Computed values

- hexagonal Al5W in No. 182, C at an interstitial site: r2SCAN + defect scattering theory (remark: not checked against measurements; only the initial slope, as a whole at.% may add far less) residual resistivity in the dilute limit (averaged over directions) 62.0 μΩ cm per at.%, residual resistivity in the dilute limit (along a) 54.6 μΩ cm per at.%, residual resistivity in the dilute limit (along c) 76.8 μΩ cm per at.%
- otherwise H-terminated Si(110), reaction H2Se(g) → SeH* + H* (dissociative adsorption) at two bonded surface atoms (bare Si and bare Si), 1.25 nm² slab cell: HSE06-D3(BJ)//r2SCAN+rVV10 (remark: not checked against measurements) adsorption energy before reaction (negative if bound) -0.97 eV, reaction energy (from the separated reactants to the product) -2.94 eV
- SiFI/MoSi2(10-11) (hexagonal phase, Si termination): r2SCAN+rVV10//rev-vdW-DF2 (remark: the same calculation in rev-vdW-DF2 missed its lab check; the surface itself rearranges) formation energy (against HF(g), SiH4(g), HI(g) and H2(g)) -3.09 eV
- aqueous cleavage of the Si-O bond of Si(OH)2-O in the ring Si(OH)2O(Si(OH)2O)3 (a cluster model of SiO2) by acid hydrolysis with H3O⁺, 1 M etchant, 3 more waters treated explicitly, associative channel: ωB97M-V/SMD//B3LYP-D4 (remark: this method missed its lab check; probably too high, as the hydronium must stay beside the bond) gas-phase electronic part of the Gibbs energy barrier at 25 °C -20.6 kJ/mol, continuum solvation part of the Gibbs energy barrier at 25 °C 25.6 kJ/mol, zero-point part of the Gibbs energy barrier at 25 °C 14.5 kJ/mol, thermal enthalpy part of the Gibbs energy barrier at 25 °C -6.2 kJ/mol, entropic (-TΔS) part of the Gibbs energy barrier at 25 °C 69.7 kJ/mol
- gaseous BaH, name: barium monohydride: ωB97M-V//ωB97X-D3(BJ) Ba 6s share of the extra electron's orbital in the relaxed anion 77 %, H 1s share of the extra electron's orbital in the relaxed anion 7 %, share of the extra electron's orbital in the relaxed anion that lies outside the free atoms' occupied shells 16 %, root-mean-square radius of the extra electron's orbital in the relaxed anion 3.4 Å
- Σ37 (610)[001] symmetric tilt grain boundary in CsCl-type RhAl: LAK + Landauer transport (remark: the same calculation in r2SCAN missed its lab check on pure metals' clean boundaries) specific resistance 2.13 fΩ m², mean electron reflection probability 48.8 %, Landauer conductance per area 0.2295 ×10¹⁵ S/m²
- gas-phase reaction CHCCHCO → CHCCH + CO: a collision-limit estimate on PBE0-D3(BJ) with Lindemann falloff (remark: not checked against measurements; the products need a change of spin) log10 of an upper bound on the rate constant in s⁻¹ (300 °C, in 100 Pa of N2) -5.8
- OH-terminated amorphous HfO2 (6.7 OH nm⁻²), dimethylbis(methylcyclopentadienyl)hafnium adsorbed, lateral cell area: 1.19 nm²: r2SCAN+rVV10 (remark: crowded by its periodic images; one patch of a glass that a learned potential made) shortest distance from the molecule's C to the surface's Hf 3.02 Å, net Bader charge of the adsorbed molecule 0.02 e
- B2 RuAl in Pm-3m: r2SCAN with spin–orbit coupling (remark: not checked against measurements) electron-phonon coupling constant λ 0.383, transport electron-phonon coupling constant λ_tr 0.407, logarithmic average phonon energy ω_log 19.5 meV
- amorphous gallium zinc oxide with an atomic Ga:Zn ratio of 2:1, O atom (bonded to 4 Ga; 3.46 Å from the defect) at an O vacancy holding one H (charge -1; as H on metal; the missing O was bonded to 3 Ga; nearest metals Ga at 1.9 Å, Ga at 1.9 Å, Ga at 2.3 Å, Zn at 3.2 Å and Ga at 3.3 Å): r2SCAN (remark: not checked against measurements; a learned potential made the glass; metals trap two of the electrons, and in HSE06 such forms are almost never as stable as charge +1; without the cell's charged background, about 0.2 eV higher per unit of positive charge; with the core hole its sign may differ) initial-state O 1s binding-energy shift (relative to its element's mean in the defect-free film) 0.83 eV, initial-state O 1s binding-energy shift (relative to the same atom without the defect) 0.34 eV
- gas-phase ligand-exchange reaction MoOCl4 + Zn(C2H5)2 → MoO(C2H5)Cl3 + Zn(C2H5)Cl: ωB97X-D3(BJ) reaction entropy at 298 K and 1 bar -1.5 J/(mol K), zero-point contribution to the reaction enthalpy 4.3 kJ/mol
- amorphous In-Zn oxide (In:Zn = 1:2), O atom (bonded to 4 Zn; 3.89 Å from the defect) at an O vacancy (charge 0; the missing O was bonded to 2 In and 3 Zn; nearest metals Zn at 2.0 Å, In at 2.0 Å, Zn at 2.1 Å, In at 2.2 Å and Zn at 2.5 Å): HSE06 on r2SCAN geometries (remark: such values missed their lab check; a learned potential made the glass; it may ionize in a larger cell) quadrupole coupling C_Q of ¹⁷O 2.63 MHz